| crystal | system | theory | remark | result |
|---|---|---|---|---|
| slab model of the tetragonal HfO$_2$ (112) surface (P42/nmc, free-standing, 8 cation layers) | Miller indices referred to a 3.6 × 3.6 × 5.2 Å cell, 4 H$_2$O adsorbed per 36 Å² surface cell on each side | LDA on r2SCAN+rVV10 geometries | not checked against measurements; it may have no barrier to the lower form; only metastable | relative energy (references: bulk monoclinic P21/c and free H$_2$O, 0 K) -209.1 meV per cation |
| a free-standing (201) film of 8 cation layers cut from antipolar orthorhombic (Pbca) Hf0.5Zr0.5O2 | indexed on a 10.0 × 5.2 × 5.1 Å cell, Hf and Zr in alternate planes, with 6 H2O taken up on each face per 75 Å² cell | r2SCAN+rVV10 | not checked against measurements | relative energy (references: bulk monoclinic P21/c and free H$_2$O, 0 K) 4.4 meV per cation; ΔE$_{bulk}$ of the parent phase relative to the m-phase (P21/c) 21.6 meV per cation |